Relaxed structures from a DFT study of the reaction Si2H6(g) → Si2H5* + H* (dissociative adsorption) at the two atoms of one dimer (bare Si and bare Si) on clean Si(001)-2×1, with one P atom just under the site

They can include metastable forms and reference structures, such as a clean host or a free molecule. Learned potentials proposed many of the starting structures, and made any amorphous part.

A slab (H38PSi113, net moment 1 μB), relaxed in r2SCAN+rVV10 with the first 64 atoms held:
152
Lattice="15.3748 0 0 0 15.3748 0 0 0 27.5" pbc="T T F"
H 1.922 0.789 6
H 5.766 0.789 6
H 9.609 0.789 6
H 13.453 0.789 6
H 1.922 3.055 6
H 5.766 3.055 6
H 9.609 3.055 6
H 13.453 3.055 6
H 1.922 4.633 6
H 5.766 4.633 6
H 9.609 4.633 6
H 13.453 4.633 6
H 1.922 6.899 6
H 5.766 6.899 6
H 9.609 6.899 6
H 13.453 6.899 6
H 1.922 8.476 6
H 5.766 8.476 6
H 9.609 8.476 6
H 13.453 8.476 6
H 1.922 10.742 6
H 5.766 10.742 6
H 9.609 10.742 6
H 13.453 10.742 6
H 1.922 12.32 6
H 5.766 12.32 6
H 9.609 12.32 6
H 13.453 12.32 6
H 1.922 14.586 6
H 5.766 14.586 6
H 9.609 14.586 6
H 13.453 14.586 6
Si 1.922 1.922 6.968
Si 5.766 1.922 6.968
Si 9.609 1.922 6.968
Si 13.453 1.922 6.968
Si 1.922 5.766 6.968
Si 5.766 5.766 6.968
Si 9.609 5.766 6.968
Si 13.453 5.766 6.968
Si 1.922 9.609 6.968
Si 5.766 9.609 6.968
Si 9.609 9.609 6.968
Si 13.453 9.609 6.968
Si 1.922 13.453 6.968
Si 5.766 13.453 6.968
Si 9.609 13.453 6.968
Si 13.453 13.453 6.968
Si 0 1.922 8.327
Si 3.844 1.922 8.327
Si 7.687 1.922 8.327
Si 11.531 1.922 8.327
Si 0 5.766 8.327
Si 3.844 5.766 8.327
Si 7.687 5.766 8.327
Si 11.531 5.766 8.327
Si 0 9.609 8.327
Si 3.844 9.609 8.327
Si 7.687 9.609 8.327
Si 11.531 9.609 8.327
Si 0 13.453 8.327
Si 3.844 13.453 8.327
Si 7.687 13.453 8.327
Si 11.531 13.453 8.327
Si 3.877 0 9.684
Si 7.651 0.001 9.683
Si 11.574 -0.001 9.694
Si 15.348 -0.001 9.696
Si 3.869 3.845 9.687
Si 7.629 3.84 9.671
Si 11.571 3.848 9.673
Si 15.352 3.844 9.677
Si 3.872 7.684 9.68
Si 7.636 7.691 9.662
Si 11.574 7.687 9.688
Si 15.354 7.689 9.689
Si 3.872 11.532 9.691
Si 7.653 11.53 9.696
Si 11.579 11.529 9.68
Si 15.341 11.53 9.685
Si 9.595 3.823 10.909
Si 9.586 7.718 10.92
Si 9.629 11.531 10.949
Si 1.931 0.003 10.971
Si 1.919 3.842 10.966
Si 1.934 7.688 10.972
Si 1.913 11.535 10.963
Si 9.609 15.369 10.953
Si 5.757 3.823 11.14
Si 13.457 3.836 11.11
Si 5.768 7.702 11.117
Si 13.465 7.701 11.139
Si 5.761 11.535 11.147
Si 13.453 11.53 11.137
Si 5.768 15.373 11.127
Si 13.458 15.368 11.157
Si 9.531 5.767 12.181
Si 1.926 1.926 12.292
Si 9.557 1.926 12.263
Si 1.956 5.762 12.285
Si 1.92 9.615 12.284
Si 9.605 9.612 12.283
Si 9.61 13.448 12.288
Si 1.918 13.453 12.287
Si 5.765 1.905 12.548
Si 13.492 1.938 12.54
Si 5.771 5.772 12.505
Si 13.506 5.757 12.501
Si 5.741 9.607 12.538
Si 5.748 13.461 12.547
Si 13.465 9.612 12.561
Si 13.461 13.44 12.564
Si 11.399 5.767 13.641
P 7.807 5.757 13.677
Si 3.747 1.811 13.801
Si 11.434 1.935 13.754
Si 0.124 2.037 13.826
Si 7.793 1.962 13.791
Si 0.139 5.66 13.807
Si 3.776 5.874 13.823
Si 3.731 9.509 13.805
Si 7.762 9.463 13.786
Si 0.114 9.718 13.813
Si 11.42 9.713 13.806
Si 0.11 13.344 13.814
Si 11.429 13.321 13.819
Si 7.777 13.539 13.8
Si 3.731 13.56 13.808
Si 2.92 3.842 14.525
Si 0.992 7.694 14.515
Si 2.872 11.535 14.528
Si 8.652 11.486 14.546
Si 10.485 15.328 14.538
Si 0.975 15.372 14.524
Si 10.414 3.868 14.625
Si 10.505 7.705 14.608
Si 8.281 0.052 15.171
Si 8.093 3.938 15.161
Si 8.175 7.544 15.191
Si 3.196 0.002 15.254
Si 0.696 3.855 15.272
Si 3.211 7.694 15.26
Si 0.65 11.531 15.262
Si 10.878 11.509 15.263
H 13.329 3.904 15.814
H 13.539 7.409 15.934
H 10.96 4.098 16.361
H 11.148 7.444 16.379
Si 12.399 4.516 16.784
Si 12.502 6.867 16.843
H 12.526 3.9 18.128
H 12.663 7.383 18.225
